First-principles data

We ran HSE06 on oxygen-vacancy–fluorine complex near the interface of an amorphous HfO2 film on amorphous SiO2 (in the amorphous HfO2, 0.3 Å away from interface 1) (remark: one site in one model; a lower structure may be missing; its depth differs with its charge; not checked against measurements) and found that its Eb(F) referenced to F interstitial 4.8 Å inside a-SiO2, bound > 0, EF = EV of a-HfO2 is 1.28 eV and its Eb (positive if bound) vs. interstitial F 4.8 Å into amorphous SiO2, EF at mid-gap of amorphous HfO2 is 3.50 eV.